Task: estimate the DFT-r2SCAN result for rhombohedral Ba4Pd3ThO12 (space group R-3m, No. 166).
Answer: enthalpy of formation -2.16 eV per atom